{"formula": "tetragonal Ca4PAsO", "sg": "I4mm, no. 107", "xc": "DFT-PBEsol", "lowest zone-center optical phonon frequency (negative if imaginary) [cm-1]": 101.9, "mean electronic dielectric constant ε_∞": 8.113, "mean long-wavelength refractive index": 2.848}
{"formula": "orthorhombic Sc2Ni3Rh3B4", "sg": "Cmmm, no. 65", "xc": "hybrid DFT (HSE06)", "remark": "doubtful: the cell and its end members may not have kept one structure", "energy of mixing ΔE_mix (reference states: ScRh3B2 and ScNi3B2, both in space group P6/mmm) [meV/atom]": 3.895}
{"formula": "monoclinic InGa2Al3As4Bi2", "sg": "Cm, no. 8", "xc": "hybrid DFT (HSE06)", "formation energy [eV per atom]": -0.29}
{"formula": "CuAu-ordered Ga2AsP", "case": "superlattice, 1/1 stacking", "xc": "DFT (r2SCAN)", "volume [Å³ per atom]": 21.5}
{"formula": "η-Ti3N2", "sg": "R-3m", "xc": "MACE-MPA-0 (machine-learned potential)", "remark": "without LO-TO splitting", "highest optical phonon frequency at Γ [cm-1]": 536}
{"formula": "Rb2TlInBr4", "sg": "P2/m", "case": "on the lattice of K2TlInBr4", "xc": "hybrid DFT (HSE06)", "calculated minimum direct band gap [eV]": 3.464}
{"formula": "hexagonal Co6ZnGaPb4", "sg": "P6/mmm, no. 191", "xc": "hybrid DFT (HSE06)", "remark": "doubtful: the cell isn't fully relaxed", "volume [Å³ per atom]": 19.1}
{"formula": "tetragonal MnCuAl2", "sg": "P4/mmm, no. 123", "xc": "HISS", "average DOS within approximately ±0.2 eV of the Fermi level [states/eV per atom]": 0.246, "electron spin polarization in an energy window around E_F [%]": -22.39, "highest spin magnetic moment among all atomic sites [μ_B]": 4.015}
{"formula": "rhombohedral In5Ga2P5As2", "sg": "R3m, no. 160", "xc": "hybrid DFT (HSE06)", "remark": "without LO-TO splitting", "highest optical phonon frequency at Γ [cm-1]": 371}
{"formula": "rhombohedral Hg2Mg3S3Te2", "sg": "R3m, no. 160", "xc": "DFT (r2SCAN)", "volume [Å³ per atom]": 27.8}
{"formula": "orthorhombic TaRuRhNi", "sg": "Pmmm, no. 47", "xc": "DFT-PBEsol", "formation energy [eV per atom]": -0.39}
{"formula": "monoclinic SO3", "sg": "P21/c, no. 14", "case": "[001], [010] shear strain component = +1.5%", "xc": "rVV10", "remark": "without LO-TO splitting", "highest optical phonon frequency at Γ [cm-1]": 1429}
{"formula": "tetragonal Hf3PdAg2", "sg": "P4/mmm, no. 123", "xc": "PET-OMat-S (machine-learned potential)", "remark": "doubtful: it relaxed to a cell whose proportions differ from the given one's by over 8%", "formation energy [eV per atom]": -0.15}
{"formula": "orthorhombic CaAg3Ga2", "sg": "Cmmm, no. 65", "case": "(001) plane strained biaxially by -2%", "xc": "rev-vdW-DF2", "average DOS within approximately ±0.2 eV of the Fermi level [states/eV per atom]": 0.332, "average in-plane stress (σ_xx + σ_yy)/2 (tensile > 0) [GPa]": -2.936}
{"formula": "tetragonal Mg2YPd2", "sg": "I4/mmm, no. 139", "xc": "DFT (r2SCAN)", "remark": "without LO-TO splitting", "highest optical phonon frequency at Γ [cm-1]": 341}
{"formula": "trigonal HfHgSe2", "sg": "P3m1, no. 156", "case": "in the unit cell of HfHgS2", "xc": "hybrid DFT (HSE06)", "calculated minimum direct band gap [eV]": 0.643}
{"formula": "tetragonal La4Au3Li", "sg": "P4/mmm, no. 123", "xc": "PET-OMat-S (machine-learned potential)", "formation energy [eV per atom]": -0.58}
{"formula": "tetragonal RuPt2", "sg": "I4/mmm, no. 139", "xc": "DFT (r2SCAN)", "300 K lattice-scattering resistivity in the basal plane [μΩ cm]": 9.888, "e-ph resistivity at room temperature (I ∥ c) [μΩ cm]": 14.84, "e-ph coupling constant": 0.501, "electron mean free path at room temperature [nm]": 4.949}
{"formula": "rhombohedral Mg4SSe2Te", "sg": "R3m, no. 160", "xc": "DFT-PBEsol", "incompressibility [GPa]": 46}
{"formula": "rhombohedral InGa2B2As5", "sg": "R3m, no. 160", "xc": "DFT-PBEsol", "lowest zone-center optical phonon frequency (negative if imaginary) [cm-1]": 33.37}
{"formula": "rhombohedral YRbO2", "sg": "R-3m, no. 166", "xc": "DFT (LDA)", "formation energy [eV per atom]": -2.79}
{"formula": "ZrPtAg", "sg": "I4mm", "case": "on the lattice of TiPtAg", "xc": "HISS", "calculated band gap [eV]": 0.00}
{"formula": "monoclinic Ba3Cd2Sb4", "sg": "C2/m, no. 12", "xc": "hybrid DFT (HSE06)", "formation energy [eV per atom]": -0.91}
{"formula": "Sc2Ge", "sg": "P4/nmm", "xc": "DFT (r2SCAN)", "formation energy [eV per atom]": -0.79}
{"formula": "rhombohedral GeIn2S2Te2", "sg": "R3m, no. 160", "case": "in the unit cell of SnIn2S2Te2", "xc": "rVV10", "average DOS within approximately ±0.2 eV of the Fermi level [states/eV per atom]": 0.296}
{"formula": "rhombohedral SrCaAsI", "sg": "R3m, no. 160", "xc": "DFT (r2SCAN)", "volume [Å³ per atom]": 33.6}
{"formula": "tetragonal Sr5Ga", "sg": "P4/mmm, no. 123", "xc": "DFT (r2SCAN)", "formation energy [eV per atom]": -0.13}
{"formula": "rhombohedral NaSrP", "sg": "R-3m, no. 166", "xc": "evGW@r2SCAN", "calculated band gap [eV]": 1.85}
{"formula": "NbW3", "sg": "Immm", "xc": "LAK", "volume [Å³ per atom]": 16.8}
{"formula": "monoclinic Ga2Al3As5", "sg": "Cm, no. 8", "case": "uniaxial [100] strain of -2.4%", "xc": "GFN1-xTB (tight binding)", "volume [Å³ per atom]": 22.3}
{"formula": "orthorhombic Cs3KH4", "sg": "Cmmm, no. 65", "xc": "PET-OMat-S (machine-learned potential)", "incompressibility [GPa]": 9}
{"formula": "trigonal Sr2CaS3", "sg": "P-3m1, no. 164", "xc": "hybrid DFT (HSE06)", "calculated band gap [eV]": 3.43}